formula, space group, system, method, result
C5H5F3Zr, "P21/m, No. 11", under 1.5 GPa pressure, optB88-vdW, calculated minimum direct energy gap 4.305 eV
Bi3GaS3Te3, "Pm, No. 6", +1.2% (001) biaxial strain, GW (G0W0 from r2SCAN), calculated minimum direct energy gap 1.234 eV; median ħω of optical transitions 3.535 eV
AsCl3, P21/c, at 8 GPa, DD-r2SCANH, calculated minimum direct energy gap 4.321 eV
MgHg2ZnTe4, Pmm2, "-3% uniaxial strain along [001], other dimensions held", optB88-vdW, calculated minimum direct energy gap 0.455 eV